C18H4Cl4As4S4 [P-1, no. 2] | rVV10 (remark: doubtful: the cells may differ in a second way, such as a distortion that only some of them made, so their differences needn't come from the stated change) | effective mass of electrons 2.42 m_0
C10H6Te2 [P-1, no. 2], -3.6% biaxial strain in the (001) plane, other dimensions held | rVV10 | effective mass of electrons 1.34 m_0
C6H4Br2O2Se [Pc, no. 7] | r2SCAN+D3(BJ)-ATM (remark: doubtful) | effective mass of electrons 1.02 m_0
C (carbon) [C2/m, no. 12], -1% uniaxial strain along [100] | PBEsol | effective mass of electrons 0.44 m_0; vs experimental value: unstrained C (diamond, Fd-3m): electron mass = 0.386 m_e (single crystal, conductivity, time-resolved cyclotron resonance)
Mg2Cd2TeSe3 [Pm] | WC | effective mass of electrons 0.12 m_0
Se7O6F30 [R-3] | LDA | effective mass of electrons 1.63 m_0
Be3Mg3SeTe5 [P3m1, no. 156] | HSE06 (remark: doubtful) | effective mass of electrons 0.43 m_0
SrLi2Se2 [I41/amd] | r2SCAN | effective mass of electrons 0.29 m_0
Na2PtC6N6 [P-31m, no. 162] | HSE06 (remark: doubtful) | effective mass of electrons 3.34 m_0
C10H12O8 [P-1, no. 2], at 1.5 GPa | MGGAC (remark: doubtful) | effective mass of electrons 5.03 m_0
PbMnWO6 [P312, no. 149] | vdW-DF-C09 (remark: doubtful) | effective mass of electrons 1.74 m_0
ZrPtS4 [P2/m, no. 10], -1% uniaxial strain along [001] | optB88-vdW | effective mass of electrons 0.44 m_0